First-principles data

DFT (LDA) predicts that the (110) facet of rock salt indium mononitride (space group Fm-3m, cubic) (film thickness 6.6 Å) has a near-Fermi-level density of states (DOS, window half-width ≈ 0.2 eV) of 0.189 states/eV per atom.